Computed values

compound  space group  functional  long-wave birefringence by independent particles  long-wave refractive index by independent particles
Fe4O5  Cmcm  r2SCAN+U with independent particles and r2SCAN+U's gap, at long wavelengths  0.326  2.62